hydroxylated w-ZnO(0001) with a bridging OH coverage of 5.6 nm⁻², surface Zn atom (bonded to 3 O; 1.4 Å below the adsorbate-free surface's top heavy atom) beside reacted SiH3(NiPr2) (split into C6H16NSi (on O) and H (on Zn)), surface concentration Γ = 0.92 nm⁻² by PBEsol ΔSCF on r2SCAN+rVV10 geometries (remark: its lab check passed, but had no case like this; the slab has an unscreened polarization field; the slab's own field lowers the top's lines by roughly 0.2 eV against the substrate's; its calibration, in a metal, may not carry over; other products may be lower) => core-level Zn 2p3/2 binding energy (from the vacuum level of the adsorbate-free surface, calibrated to one measured line) 1024.87 eV
AlN, germanium-for-aluminum substitution complexed with a germanium-for-aluminum substitution, charge +1, spin 1/2, about Cs symmetry, nucleus: Al with 4 N at 1.88 to 1.90 Å, 3.16 Å from the atom with the most spin, mean of 2 alike by DD-PBE0 on HSE06 geometries (remark: this charge is never the stable one) => quadrupole coupling eQVzz/h of ²⁷Al -2.20 MHz, net spin on the atom (in its Voronoi cell) 0.009 electrons
α-Al₂O₃(0001) bearing 15.3 bridging OH per nm² (hydroxylated), reaction O-ZnEt* + H2O → O-Zn(OH)* + C2H6 (co-reactant's ligand exchange; following O-H* + ZnEt2 → O-ZnEt* + C2H6; the grafted Zn is bonded to one O and two OH of the surface), cell area 1.37 nm² by transition-state theory on RPBE//r2SCAN+rVV10 (remark: r2SCAN+rVV10 missed its lab check on barriers; the reference surface relaxed to a lower form) => log10 of the rate constant of crossing the barrier in s⁻¹ (from the adsorbed state, 300 °C) 1.5
CO adsorbate on the Si-terminated (011) surface of IrSi (axis setting b < a < c) precovered with 15.3 Si atoms per nm², supercell area of 1.57 nm² by rev-vdW-DF2 (remark: this method missed its lab check on clean surfaces; the surface itself rearranges; the layer is metastable) => adsorption energy (negative if bound) -1.10 eV, change in adsorption energy from the clean surface (positive if weaker) 0.41 eV